Computed values

- amorphous In-Zn oxide (In:Zn = 2:1), In atom (bonded to 6 O at 2.11 to 2.28 Å), defect-free, quenched sample 2: HSE06 on r2SCAN geometries (remark: such values missed their lab check, which had only other elements; a learned potential made the glass) quadrupole coupling C_Q of ¹¹⁵In 69 MHz
- thermal ALD of RuAl on Al-terminated RuAl(100) from Ru(chd)(CO)3, then Al(N(CH3)2)3, then H2, doses: 10 Pa for 2 s then 100 Pa for 10 s then 100 Pa for 10 s, with 5 s purges, chd: 1,3-cyclohexadiene: a mean-field microkinetic model on rev-vdW-DF2 (worse than guessing on published processes) (remark: this model missed its lab check; growth from the precursor alone may be false; the model has no sink for the precursor's carbon, so any that stays limits growth; no growth of RuAl, with solid C favoured; that may be false, as this functional puts deposition too far uphill) net Al growth per cycle (100 °C) 0.00 atoms/nm², net Ru growth per cycle (100 °C) 0.00 atoms/nm²